{"formula": "MoHCp(CO)3 adsorbed on Mo(110) precovered with 11.4 H per nm²", "case": "A = 1.75 nm²", "xc": "rev-vdW-DF2", "remark": "this method missed its lab check on clean surfaces; it may split as it lands", "E_ads (negative if bound) [eV]": -4.56}
{"formula": "hydroxylated (101) face of α-cristobalite SiO2 with 4.9 OH nm⁻² present as single silanols", "case": "band of the bend of OH bonded to Si (the higher in wavenumber of 2 such; one mode per cell) at the reacting site before the step O-Ru(EtCp)* + N2H4 → O-Ru(NHNH2)* + EtCpH (earlier: Ru(EtCp)(dmpd) binds at O-H and loses dmpd as Hdmpd; dmpd = 2,4-dimethylpentadienyl), simulation cell of 1.6 nm²", "xc": "PBEsol", "remark": "not checked against measurements; another conformer than in r2SCAN+rVV10", "surface-normal component of the infrared intensity per cell [km/mol]": 41}
{"formula": "monoclinic ZrO2", "sg": "P21/c", "case": "Tc on Zr's site, charge +2, spin 1/2, about C1 symmetry, nucleus: O with 1 Tc at 1.98 Å and 2 Zr at 2.12 to 2.13 Å, 1.98 Å from the atom with the most spin", "xc": "r²SCAN on HSE06 geometries", "¹⁷O quadrupolar coupling constant CQ [MHz]": -4.81, "atomic spin population (Voronoi partitioning) [electrons]": 0.014}
{"formula": "aqueous Ge(OH)3-OGe(OH)3 + OH⁻ reaction (Ge–O cleavage, GeO2 cluster model)", "case": "4 added explicit waters, c(etchant) = 1 mol/L, along the associative path", "xc": "r²SCAN-D4/SMD//B3LYP-D4", "remark": "this method missed its lab check", "reactant-complex free energy at 25 °C, referenced to the free reactants [kJ mol⁻¹]": -36.1, "G(TS1) − G(separated reactants) for Ge–O bond formation with H transfer at 25 °C [kJ mol⁻¹]": -25.6, "free energy of the adduct intermediate relative to the isolated reactants at 25 °C [kJ mol⁻¹]": -40.8, "Gibbs energy at 25 °C of the second transition state, where the germanium–oxygen bond breaks, referenced to infinitely separated reactants [kJ mol⁻¹]": -9.8, "Gibbs free energy of the product complex relative to the separated reactants at 25 °C [kJ mol⁻¹]": -36.4}
{"formula": "adsorbed Nb cluster of size n = 2 on Ti(0001)", "case": "lowest-energy structure found, unreacted with the surface", "xc": "RPBE", "remark": "the same calculation in r2SCAN+rVV10 missed its lab check; the slab's magnetism may be an artefact", "energy released per atom when isolated adatoms aggregate into the cluster (positive if exothermic) [eV]": 0.49, "energy cost of splitting off one atom as an isolated adatom [eV]": 0.98, "E_f/atom, referenced to the bulk metal [eV]": 0.93, "average energy per atom needed to remove all atoms of the cluster from the surface to vacuum as free atoms [eV]": 5.45}
{"formula": "CH3C(CH2)NCCH3/CoSi2(110) with mixed Co/Si termination", "xc": "r²SCAN+rVV10//rev-vdW-DF2", "remark": "the same calculation in rev-vdW-DF2 missed its lab check; the surface itself rearranges", "formation energy relative to CH4(g), NH3(g) and H2(g) [eV]": 4.64}
{"formula": "InSb (space group F-43m) doped with 4.5×10²⁰ cm⁻³ Si occupying 3.12% of the Sb sublattice", "case": "non-SOC calculation, ordered array of charge-neutral dopants, undoped r2SCAN+rVV10 cell parameters", "xc": "TASK on r²SCAN geometries", "remark": "not checked against measurements", "M_rms·V_cell for dopant scattering of holes (q = 0.48 Å⁻¹, states 0.25 eV from Ev) [eV Å³]": 32}
{"formula": "amorphous 1:2:1 indium-gallium-zinc oxide", "case": "O atom (bonded to 2 Ga and 1 Zn at 1.82 to 1.98 Å), quenched structure 6, no defects", "xc": "LAK on r²SCAN geometries", "remark": "such values missed their lab check; a learned potential made the glass", "C_Q(¹⁷O) [MHz]": 5.51}
{"formula": "bare Ir(111)", "case": "Co atom (in C10H9Co2O4; bonded to 3 C and Co, and to 2 Ir of the surface; one of 2 alike) of reacted dicobalt hexacarbonyl tert-butylacetylene (split into C10H9Co2O4 (on Ir), 2 × CO (on Ir) and H (on Ir)), coverage 0.63 per nm²", "xc": "RPBE ΔSCF on r²SCAN+rVV10 geometries", "remark": "its lab check passed, but had no case like this; its calibration, in a metal, may not carry over; other products may be lower; less sure for a transition metal in a compound", "Co 2p3/2 BE (vs. EF, one-point calibration to experiment) [eV]": 778.72}
{"formula": "reaction NiCl2(g) + 3 SiH2I2(g) → NiSi(s) + 1/2 SiCl4(g) + 3/2 SiI4(g) + 3 H2(g)", "xc": "RPBE//rev-vdW-DF2", "remark": "this method missed its lab check, putting depositions too far uphill", "electronic contribution to the reaction energy [eV]": -3.08, "reaction free energy at 200 °C with each gas at 1 bar [eV]": -3.07, "reaction free energy at 300 °C with each gas at 1 bar [eV]": -3.05, "reaction free energy at 400 °C with each gas at 1 bar [eV]": -3.04}
{"formula": "amorphous GeS2 network", "case": "reaction S-S + H2 → S-H + H-S of one molecule with one S-S bond, at one 2.06 Å bond picked for a low transition state, for a low product and as typical, with the attacked S bonded to 1 S and 1 Ge, and the leaving S to 1 S and 1 Ge at an angle of 101° to the bond", "xc": "r²SCAN on r²SCAN+rVV10 geometries", "remark": "barely checked against measurements; a learned potential made the glass; other bonds change too; probably about 0.2 eV too low, to judge by coupled cluster on molecules", "ETS (vs. free gas + empty glass) [eV]": 2.07, "activation barrier ΔE‡ referenced to the molecule's most stable precursor state at the bond [eV]": 2.08}
{"formula": "a shorted capacitor of polar (Pca21) Hf0.5Zr0.5O2 (001) between Mo(110) electrodes", "case": "8 cation planes thick, ordered alloy, at -1% biaxial strain, bcc Mo strained to fit the film, abrupt single-domain model, polarization counted from cubic fluorite", "xc": "RPBE on r²SCAN+rVV10 geometries", "remark": "the same calculation in r2SCAN+rVV10 missed its lab check; includes any change in the interface's bonding", "change in electron Schottky barrier height on polarization reversal (P away from minus toward the electrode) [eV]": -0.18}
{"formula": "InAs", "sg": "F-43m", "case": "under a constant hydrostatic tension of 2 GPa, in tension along [111], other stresses relaxed, stress and strain counted from the hydrostatic state", "xc": "RPBE", "remark": "not checked against measurements", "theoretical tensile strength, taken at the first true-stress peak [GPa]": 5.08, "engineering strain corresponding to the ideal tensile strength [%]": 11.9}
{"formula": "α-quartz germanium(IV) oxide", "case": "interstitial F (F_i) diffusion, path: the lowest for long-range travel along one line, charge +1", "xc": "PBEsol", "remark": "a rival form or path lies close; not checked against measurements", "lowest principal value of the elastic dipole difference, saddle point minus orientation-averaged ground state (positive = expansive) [eV]": -1.5, "middle eigenvalue of ΔP = P_saddle − ⟨P_ground state⟩, with ⟨ ⟩ the average over orientations (positive for lattice expansion) [eV]": -0.6, "highest principal value of the activation elastic dipole tensor (saddle point minus orientation-averaged ground state, positive for expansion) [eV]": 5.0}
{"formula": "hafnium zirconate (HfZrO4)", "sg": "Pc, monoclinic", "case": "W substituting for Hf paired with a missing O atom, polar orthorhombic phase, Hf and Zr in alternate (001) planes, charge +2, on the O site with 2 Hf at 2.13 to 2.25 Å and 2 Zr at 2.13 to 2.26 Å, atom: Hf with 6 O at 2.01 to 2.22 Å, 2.4 Å from the defect", "xc": "PBEsol ΔSCF on r²SCAN geometries", "remark": "such values missed their lab check, which had only other elements; the ground state's spin is unsure; the frozen core may make Hf's shifts 10 to 20% too large", "ΔEB(Hf 4f) relative to the perfect crystal [eV]": -0.07}
{"formula": "Pca21 ZrO2 with S replacing 6.25% of the anions", "case": "mechanically free Zr32O60S4 cell, single-domain switching, spacer layers turning polar and polar layers nonpolar", "xc": "r²SCAN+rVV10", "volume per cation at the transition state [Å³]": 36.48, "theoretical Eg (at the transition state) [eV]": 2.75}